DFT results

At the r²SCAN level, the (010) facet of ordered BaSe0.5Te0.5 [Pmmn] (16.9 Å thick) shows a surface energy of 0.30 J/m². At the LDA level, the (100) surface of Cs2MoOCl5 [I4mm] (10.7 Å film) (remark: doubtful: it includes the strain energy of another functional's geometry) shows a surface energy of 0.17 J/m². At the PET-MAD-S 1.6 (machine-learned potential) level, the (100) surface of RuSn2 [I4/mcm] (12.7 Å film) shows a surface energy of 1.11 J/m². At the vdW-DF-C09 level, the (110) facet of Au4Nb [I4/m] (9.0 Å thick) (remark: doubtful: it includes the strain energy of another functional's geometry) shows a surface energy of 1.87 J/m². At the r²SCAN level, the (110) surface of MgRuNiAl [F-43m] (16.8 Å film) shows a surface energy of 2.02 J/m². According to GGA-PBEsol, the (010) facet of AuLiP2 [C2/m] (4.8 Å thick) has a surface energy of 0.47 J/m². At the GGA-PBEsol level, the (110) surface of MgSc2Co [P4/mmm] (4.4 Å film) shows a surface energy of 1.19 J/m². According to PET-OMat-S (machine-learned potential), the (110) facet of PdRh8 [I4/mmm] (11.4 Å thick) has a surface energy of 2.46 J/m².